Simulation summary

At the HISS level, a vacant O site with 2 neighboring Hf exchanged for 2 Al near the boundary between an amorphous HfO2 film and the underlying amorphous SiO2 (depth in a-HfO2 = 1.2 Å, relative to interface 1) (remark: one site in one model; one charge is only metastable; the glass itself may hold the carrier; includes a wider rearrangement of the stack; the same calculation in HSE06 missed its lab check) shows a (+1/0) charge transition level above the a-HfO2 VBM of -0.33 eV.

According to ωB97X-D3(BJ), the gas-phase oxygen transfer RuH2(PF3)3 + N2O → RuH2(O)(PF3)3 + N2 (remark: a species has a lower, rearranged form; a species is a high-lying triplet, not what would really form) has a ΔrS(298 K, 1 bar) of 8.5 J/(mol K) and a ΔZPE of reaction of -11.3 kJ mol⁻¹.

At the PW6B95-D3(BJ)//ωB97X-D3(BJ) level, an intermediate in the gas-phase exchange of ligands between MoHF5 and BH3 to give MoH2F4 and BH2F (singlet, containing both reactant and product bonds, off the reaction pathway) (remark: not checked against measurements) shows an enthalpy change from the free reactants at 298 K of -79.9 kJ mol⁻¹.

According to r²SCAN, Mn_Ga-S_N in wurtzite gallium(III) nitride (charge 0, Cs symmetry, local vibrational mode: the 3rd highest of 3, mainly a stretch of Mn-S, in a phonon gap) (remark: its lab check passed, but had no case like this) has a harmonic frequency shift Δω for ³⁴S relative to ³²S at the defect's sulfur site of -8.3 cm⁻¹.

According to r²SCAN ΔSCF on r²SCAN+rVV10 geometries, a Cl atom (bonded to Ge, and to Ti of the surface; one of 4 alike) of intact adsorbed GeCl4 on clean TiN(100) surface (coverage 0.86 × 10¹⁴ cm⁻²) (remark: not checked against measurements; partly dissociated, with a bond stretched by over 18%) has a Cl 2p3/2 binding energy shift relative to Cl bonded to Ge in gas-phase GeCl4 (work function of the adsorbate-free surface added) of -4.93 eV, a Cl 2p3/2 BE shift, initial-state part (adsorbate-free surface WF added, reference: Cl bonded to Ge in gas-phase GeCl4) of -2.62 eV and an electronic relaxation part of the work-function-corrected chlorine 2p3/2 XPS shift vs. Cl attached to Ge in GeCl4 vapour (Φ of the adsorbate-free surface added) of -2.31 eV.

At the transition-state theory on HSE06-D3(BJ)//r²SCAN+rVV10 level, the reaction Ge-O-H* + SiCl4 → Ge-O-SiCl3* + HCl (next cycle's ligand exchange; following O-H* + GeCl4 → O-GeCl3* + HCl and then O-GeCl3* + H2O → O-GeCl2(OH)* + HCl and then O-GeCl2(OH)* + H2O → O-GeCl(OH)2* + HCl and then O-GeCl(OH)2* + H2O → O-Ge(OH)3* + HCl; the grafted Ge is bonded to one O of the surface) on α-cristobalite SiO2(101) at a hydroxyl coverage of 4.9 nm⁻² (one OH per silanol Si) (slab area 1.63 nm² per cell) (remark: r2SCAN+rVV10 missed its lab check on barriers; a lower path may exist) shows a log_10 r for barrier crossing from the gas phase (r in s⁻¹ per unoccupied site, p = 1 Torr, T = 100 °C) of -3.7, a log_10 r for barrier crossing from the gas phase (r in s⁻¹ per unoccupied site, p = 1 Torr, T = 200 °C) of -2.7, a log_10 r for barrier crossing from the gas phase (r in s⁻¹ per unoccupied site, p = 1 Torr, T = 300 °C) of -2.0, a log_10 r for barrier crossing from the gas phase (r in s⁻¹ per unoccupied site, p = 1 Torr, T = 400 °C) of -1.4, a base-10 logarithm of the forward reaction rate constant (s⁻¹) from the adsorbed complex at 100 °C of 1.3 and a base-10 logarithm of the forward reaction rate constant (s⁻¹) from the adsorbed complex at 200 °C of 3.5.

According to PBEsol ΔSCF on r²SCAN+rVV10 geometries, an O atom (in C3H7O; bonded to C, and to Si of the surface) of reacted AlMe2(OiPr) (split into Al (on N), 2 × CH3 (on Si) and C3H7O (on Si)) on clean (0001) surface of β-Si3N4 (coverage 0.67 × 10¹⁴ cm⁻²) (remark: its lab check passed, but had no case like this; the surface is metastable, as it has a lower form; other products may be lower) has a BE(O 1s) relative to E_vac of the surface prior to adsorption (single-line experimental calibration) of 537.55 eV.

According to HSE06 ΔSCF on r²SCAN geometries, a Zn atom (with a share of the trapped electrons; neighbours O at 2.03 and 2.05 Å; nearest metal Zn at 2.64 Å; 2.63 Å from the defect) at interstitial H (charge -1; as a hydroxyl; nearest metals Zn at 2.4 Å, Zn at 2.6 Å, Zn at 2.6 Å, Zn at 2.6 Å and Zn at 2.7 Å) in amorphous GaZnO_x (Ga/Zn = 1/2) (remark: not checked against measurements; a learned potential made the glass; metals trap two of the electrons, and in HSE06 such forms are almost never as stable as charge +1; includes a lasting rearrangement of the glass; without the cell's charged background, about 0.2 eV higher per unit of positive charge) has a core-electron binding energy shift ΔCEBE of Zn 2p from the Zn mean in the defect-free film of 0.30 eV.

According to r²SCAN, an In atom (bonded to 5 O; 3.38 Å from the defect) at interstitial H (charge +1; as a hydroxyl; nearest metals Zn at 2.5 Å, In at 2.7 Å, Zn at 2.7 Å, In at 2.8 Å and Ga at 3.1 Å) in amorphous multicomponent oxide with In, Ga and Zn cations in a mole ratio of 2:3:1 (remark: not checked against measurements; a learned potential made the glass; includes a lasting rearrangement of the glass; without the cell's charged background, about 0.2 eV higher per unit of positive charge; with the core hole its sign may differ) has an In 1s binding energy shift in the initial-state approximation, relative to the In mean in the pristine film of -0.13 eV and an In 1s binding energy shift in the initial-state approximation, relative to the same atom without the defect of 0.06 eV.

According to DD-PBE0 on HSE06 geometries, Sc on Hf's site next to Ti on Hf's site in monoclinic HfO2 in P21/c (charge 0, spin 1/2, about C1 symmetry, nucleus: Hf with 7 O at 2.05 to 2.23 Å, 2.23 Å from the atom with the most spin) (remark: a lower, rearranged state exists; the isotropic part lacks core polarization) has a ¹⁷⁷Hf isotropic hyperfine parameter a_iso of -15.7 MHz and an axial part (A∥ − A_iso)/2 of the ¹⁷⁷Hf hyperfine tensor of -0.61 MHz.

According to HSE06 (partly with r²SCAN force constants) + T-matrix and Boltzmann transport, Al_i in zinc-blende gallium(III) phosphide (q = +1, defect density 1×10²⁰ cm⁻³, without phonon-carrier scattering) (remark: the same calculation in r2SCAN missed its lab check on dopants that give free carriers; the defect's scattering is probably a little low; may not be converged in the phonon mesh) has a lattice thermal conductivity at 300 K with a boundary scattering length of 20 nm of 5.64 W/(m·K), a lattice thermal conductivity at 300 K with a boundary scattering length of 100 nm of 10.6 W/(m·K) and a lattice thermal conductivity at 300 K with a boundary scattering length of 1000 nm of 18.9 W/(m·K).

According to r²SCAN on HSE06 geometries, Zn_Al-Zr_Al in wurtzite aluminum nitride in P63mc, #186 (charge -1, spin 1/2, about Cs symmetry, nucleus: Zr with 5 N at 1.99 to 2.70 Å, part of the defect and with the most spin) (remark: hardly checked against measurements for such a metal; much of the isotropic part may be the PAW potential's error; the isotropic part is numerically unsure by about 3 MHz; the orbital term is left out, and may be large; the isotropic part lacks core polarization; in a test radical the isotropic part was over 25% off the all-electron value) has a ⁹¹Zr Fermi contact term A_iso of 86.0 MHz.

According to RPBE//r²SCAN+rVV10, the reaction Hf(NH2)* + 3 F* → Hf vacancy + HfF3(NH2)(g) at a top Hf atom (originally bonded to 6 F; already out on the surface, 6.3 Å from its lattice site) on fluorinated monoclinic HfO2(-111), with 18.3 F per nm² (in a rebuilt form of the surface, 1.31 nm² cell) (remark: not checked against measurements; the surface has many rebuilt forms, and lower ones may exist; the surface is metastable, as it has a lower form) has an energy cost of releasing the etch product from the surface into the gas phase of 1.08 eV.

At the RPBE level, C_B-N_B in h-boron nitride (q = 0, C1, experimental lattice constants) shows a length of the shortest C–N bond at the defect center of 1.294 angstrom and an average distance between the defect N atom and 2 neighboring N atoms of 1.418 angstrom.

According to PBEsol, α-In2Se3-type GaInTe3 QL, atomic order Te-Ga-Te-In-Te (bottom first) (AbCaB (6-fold/6-fold, centred middle anion) vs. polar phase with 4-fold metal at bottom, cell fixed at the polar one) (remark: not checked against measurements; the gap closes away from the polar form, so it's sensitive to the k-mesh) has a ΔE_tot w.r.t. the polar polymorph of 354.03 meV per 5-atom cell.

According to r²SCAN+rVV10 with HSE06 band edges, H_i in MgZnSe2 in P-4m2, #115 (ordered alloy) (remark: a lower state may be missing) has a most positive stable charge of 1 e and a lowest value of q among the stable charge states of -1 e.

According to rev-vdW-DF2, Ta(CH2) adsorbed on the N-terminated (10-11) surface of ε-TaN (remark: this method missed its lab check) has a formation energy relative to Ta(s), CH4(g) and H2(g) of 1.26 eV.

According to ωB97X-D3(BJ), the product complex of the gas-phase protolysis Rh(CH2CHCHCH2)Cp + CH3CH2OH → Rh(CH2CHCHCH2)(CH3CH2O) + CpH (singlet) has an entropy relative to the separated reactants at 298 K and 1 bar of -172.3 J/(mol K) and a Hirshfeld fragment charge (first reactant) of 0.26 e.

According to r²SCAN+rVV10, the reaction O-H* + SiHMe3 → O-SiMe3* + H2 (first ligand exchange) on hydroxylated α-Al2O3(0001) surface bearing 15.3 bridging OH per nm² (slab area 1.37 nm² per cell) has a calculated band gap of the thin slab before the reaction step (surface states included) of 4.97 eV, a calculated band gap Eg of the thin slab with surface states at the transition-state geometry of 3.95 eV and a calculated thin-slab band gap including surface states after the reaction and removal of any gaseous product of 4.34 eV.

At the rev-vdW-DF2 level, the surface reaction SiH2Cl2* → SiHCl2* + H* on the (110) face of CsCl-type RuSi with mixed Ru–Si termination and 16.5 preadsorbed Ru per nm² (cell cross-section 0.97 nm^2) (remark: this method missed its lab check on clean surfaces' barriers; the program warned about an electronic state; an adsorbed state may be short-lived; it may split as it lands; the surface itself rearranges; no saddle was found on the path; further bonds break past the saddle) shows a barrier along the proposed path, relative to the adsorbed reactant of 0.11 eV.

According to transition-state theory on RPBE with r²SCAN+rVV10's prefactor, one Ti adatom on strained Ag(111) (εxx = εyy = +1.5%) (remark: not checked against measurements; only a scale, as the barrier is under 3 kT) has a rate constant k_hop(25 °C) per path, easiest direction of 9.5e+11 s⁻¹, a rate constant k_hop(100 °C) per path, easiest direction of 1.1e+12 s⁻¹, a rate constant k_hop(250 °C) per path, easiest direction of 1.2e+12 s⁻¹ and a rate constant k_hop(400 °C) per path, easiest direction of 1.3e+12 s⁻¹.

According to r²SCAN+rVV10//rev-vdW-DF2, the reaction SiH2I2* → SiHI2* + H* on Co/Si-terminated CoSi(100) precovered with 1.3 iPr-amd per nm² (1.56 nm² cell, iPr-amd: N,N'-diisopropylacetamidinate) (remark: the same calculation in rev-vdW-DF2 missed its lab check on clean surfaces' barriers; the slab's lower magnetic state isn't used; the clean surface's cell may differ in width; the clean surface's value is doubtful) has a transition-state energy relative to that on the clean surface, both referenced to the gas phase of -0.16 eV.

According to RPBE, a lone Rh adatom on stepped Hf(0001) at the B step (triangular microfacet) has a ΔE(terrace → step foot) of -0.391 eV.

At the rev-vdW-DF2 level, RuF5 adsorbed on H-precovered Ru(0001) with 11.8 H atoms per nm² (cell cross-section 1.02 nm^2) shows a q_ads (Bader) of -1.43 e, an adsorbate-induced work function change of 1.32 eV and a maximum harmonic vibrational wavenumber of the adsorbate of 607 cm⁻¹.

According to PBEsol, diffusion of the Mo self-interstitial along the coincidence interface of tetragonal MoSi2(110) with Ru(0001) (7:19 surface cells in registry, relative rotation 4.2°, ruthenium strained by 1.6% and 1.3%) (remark: the same calculation in r2SCAN missed its lab check; an idealized interface; metastable, as the host can rebuild around the defect; the defect's lowest form includes an antisite, and might come apart; a path might leave an antisite behind) has an energy barrier to migration along [-111] of 2.32 eV, an Em in the plane, perpendicular to [-111] of 2.32 eV, a minimum migration barrier over directions, relative to the bulk value of 1.08 eV and a migration barrier in the easiest direction minus the bulk's, plus the segregation energy of -2.43 eV.

At the LAK on r²SCAN geometries level, the 12 Ga atoms in amorphous Ga-Zn oxide (Ga:Zn = 1:5) (defect-free, quenched sample 6) (remark: such values missed their lab check; a learned potential made the glass) shows an avg. ⁷¹Ga QCC magnitude (C_Q, all sites) of 13.6 MHz, a mean absolute ⁷¹Ga quadrupolar coupling constant C_Q over the 8 sites coordinated by 4 O atoms of 13.4 MHz and a mean absolute ⁷¹Ga quadrupolar coupling constant C_Q over the 4 sites coordinated by 5 O atoms of 14.2 MHz.

At the r²SCAN-D4//ωB97X-D3(BJ) level, TaHBr4 + SiH4 → TaH2Br3 + SiH3Br (gas-phase ligand exchange) (remark: not checked against measurements) shows an activation enthalpy at 298 K relative to the separated reactants on the singlet surface of 84.5 kJ mol⁻¹.

At the G0W0@ωB97X-D3(BJ)//ωB97X-D3(BJ) level, gaseous SnHBr3 (name: tribromohydridotin) (remark: not checked against measurements) shows an EB of occupied level 8 (numbered from the HOMO, degenerate levels grouped) of 24.9 eV.

At the r²SCAN on HSE06 geometries level, S on C's site next to a vacancy of Si in 4H-SiC in P63mc (4H polytype, charge +1, spin 3/2, on the hexagonal site of Si and the quasi-cubic site of C, about Cs symmetry, nucleus: Si with 4 C at 1.85 to 1.90 Å, 1.85 Å from the atom with the most spin, mean of 2 alike) (remark: a state with opposed spins is lower; the ground state is unsure) shows a Voronoi spin population of the atom of 0.008 electrons.

At the r²SCAN level, N on O's site in rhombohedral LaAlO3 in R-3c (net spin 0 μB at charge +3 and 1 μB at charge +2, in a metastable form at charge +3) (remark: one charge is never the lowest (negative U); one charge would lose its carrier to a band; this method missed its lab check) shows a triple donor level (+3/+2) above Ev of -0.35 eV and a triple donor level (+3/+2) below Ec of 4.74 eV.

According to binary-encounter-Bethe (BEB) theory on G0W0 levels//ωB97X-D3(BJ), gaseous TaF3Cl (name: chlorotrifluorotantalum) (remark: not checked against measurements) has a ⟨σ_ion v⟩ for Maxwellian electrons at kT_e = 2 eV of 1.8e-16 m³/s, a ⟨σ_ion v⟩ for Maxwellian electrons at kT_e = 3 eV of 1.5e-15 m³/s, a ⟨σ_ion v⟩ for Maxwellian electrons at kT_e = 5 eV of 1e-14 m³/s and a ⟨σ_ion v⟩ for Maxwellian electrons at kT_e = 10 eV of 6.1e-14 m³/s.

According to HSE06 on r²SCAN geometries, an H atom (neighbours Zn at 1.59 Å (which has 3 O), Zn at 1.78 Å (3 O); nearest O at 2.58 and 2.63 Å) at an O vacancy with one H 2.2 Å away (charge -1; as H on metal; the missing O was bonded to 2 In and 1 Zn; the metals nearest to the vacant site are In at 1.6 Å, In at 1.8 Å, Zn at 2.3 Å, In at 3.2 Å and In at 3.3 Å) in amorphous In-Zn oxide (In:Zn = 1:1) (remark: such values missed their lab check, which had only other elements; a learned potential made the glass; the structure isn't a minimum in HSE06; it may ionize in a larger cell; metals trap two of the electrons, and in HSE06 such forms are almost never as stable as charge +1) has a C_Q(²H) of 0.055 MHz and an asymmetry parameter of the nuclear quadrupole interaction of 0.61.